{"formula": "delafossite CuFeO2", "sg": "R-3m", "xc": "r2SCAN+U with independent particles and r2SCAN+U's gap", "electronic permittivity by independent particles": 6.75, "absorption coefficient at 589 nm [per μm]": 9.93}
{"formula": "KGdCuO3", "sg": "No. 71", "xc": "r2SCAN+U with independent particles and r2SCAN+U's gap", "electronic permittivity by independent particles": 4.53, "absorption coefficient at 589 nm [per μm]": 1.43, "limiting solar efficiency of a film 50 nm thick [%]": 3.4}
{"formula": "MnInAlS4", "sg": "No. 160", "xc": "r2SCAN+rVV10 with independent particles and HSE06's gap", "electronic permittivity by independent particles": 5.65, "absorption coefficient at 589 nm [per μm]": 0.06}
{"formula": "Ra2Cu3O5", "sg": "Cmmm", "xc": "r2SCAN+U with independent particles and r2SCAN+U's gap", "electronic permittivity by independent particles": 6.48, "absorption coefficient at 589 nm [per μm]": 23.16, "limiting solar efficiency of a film 30 nm thick [%]": 13.8}
{"formula": "TiTaO4", "sg": "I41md", "xc": "r2SCAN+U with independent particles and r2SCAN+U's gap", "electronic permittivity by independent particles": 5.53, "absorption coefficient at 589 nm [per μm]": 5.88, "limiting solar efficiency of a film 50 nm thick [%]": 6.3}
{"formula": "CuV2O6", "sg": "P-1", "xc": "r2SCAN+U with independent particles and r2SCAN+U's gap", "electronic permittivity by independent particles": 6.03}
{"formula": "Sr2CuTeO6", "sg": "No. 87", "xc": "r2SCAN+U with independent particles and r2SCAN+U's gap", "electronic permittivity by independent particles": 4.37, "absorption coefficient at 589 nm [per μm]": 0.00, "limiting solar efficiency of a film 30 nm thick [%]": 5.17}
{"formula": "Ca3LaCr2Ti2O12", "sg": "No. 1", "xc": "r2SCAN+U with independent particles and r2SCAN+U's gap", "electronic permittivity by independent particles": 16.09, "absorption coefficient at 589 nm [per μm]": 4.38, "limiting solar efficiency of a film 50 nm thick [%]": 0.2}
{"formula": "GdAl22O34", "sg": "No. 2", "xc": "r2SCAN with independent particles and HSE06's gap", "electronic permittivity by independent particles": 2.81, "limiting solar efficiency of a film 30 nm thick [%]": 1.39, "absorption coefficient at 589 nm [per μm]": 0.00}
{"formula": "Dy2VO5", "sg": "No. 14", "xc": "r2SCAN+U with independent particles and r2SCAN+U's gap", "electronic permittivity by independent particles": 4.45, "absorption coefficient at 589 nm [per μm]": 0.15, "limiting solar efficiency of a film 50 nm thick [%]": 2.4}